First-principles data

the O interstitial near the SiO2/Si(001) interface (model 3) (0.1 Å into the Si from interface 1, bonded to 2 Si at charge 0, bonded to 2 Si at charge -2) was studied in HISS (remark: one site in one model; one charge is only metastable; its rebonding leaves an atom further out short of a bond; the same calculation in HSE06 missed its lab check), where its 0/-1 trap level above the silicon valence band edge equals 4.25 eV, its 0/-2 trap level above the silicon valence band edge equals 2.86 eV and its -1/-2 trap level above the silicon valence band edge equals 1.46 eV. interstitial O near the Si(001)/HfO2 interface (0.6 Å into the Si from interface 2, the lower (001) face of Si against HfO2, bonded to 2 Si at charge +2, bonded to 2 Si at charge 0) was studied in r²SCAN (remark: one site in one model; one charge is only metastable; the same calculation in HSE06 missed its lab check), where its +1/0 trap level above the silicon valence band edge equals -0.51 eV. Within HISS, interstitial H near the Si(001)/Si4O5N2 interface (0.0 Å into the amorphous Si4O5N2 from interface 1, bonded to 1 Si at charge +1, bonded to 1 Si at charge -1) (remark: one site in one model; includes a wider rearrangement of the stack; its rebonding leaves an atom further out short of a bond; the same calculation in HSE06 missed its lab check) is found to have a +1/0 trap level above the silicon valence band edge of 0.58 eV. Within r²SCAN, an O vacancy near the interfaces of HfO2 over SiO2 on Si(001) (2.3 Å into the amorphous SiO2 from interface 3, the second interface of SiO2 with HfO2, at a site bonded to 2 Si) (remark: one site in one model; one charge is only metastable; includes a wider rearrangement of the stack; not converged with the cell's size; the same calculation in HSE06 missed its lab check) is found to have a +2/0 trap level above the silicon valence band edge of -0.37 eV. interstitial H near the Si(001)/Si2N2O interface (0.5 Å into the Si from interface 1, bonded to 1 Si at charge +1, bonded to 1 Si at charge -1) was studied in HSE (remark: one site in one model; includes a wider rearrangement of the stack; not converged with the cell's size; this method missed its lab check), where its +1/-1 trap level above the silicon valence band edge equals 0.77 eV, its distance of the (+1/-1) trap level below EC of Si equals 0.36 eV, its (+1/-1) charge transition level above the a-Si2N2O VBM equals 2.27 eV and its trap depth below the conduction band of amorphous Si2N2O, +1/-1 transition equals 2.74 eV. V_N defect in the interface region of Si3N4 on Si(111) (0.8 Å into the amorphous Si3N4 from interface 1, at a site bonded to 3 Si) was studied in r²SCAN (remark: one site in one model; a metastable level in HSE06; the same calculation in HSE06 missed its lab check), where its 0/-1 trap level above the silicon valence band edge equals 0.75 eV. Within TASK, an O vacancy near the interfaces of ZrO2 over SiO2 on Si(001) (0.1 Å into the amorphous ZrO2 from interface 3, the second interface of SiO2 with ZrO2, at a site bonded to 1 Si + 2 Zr) (remark: one site in one model; one charge is only metastable; the same calculation in HSE06 missed its lab check) is found to have a +1/0 trap level above the silicon valence band edge of -0.76 eV.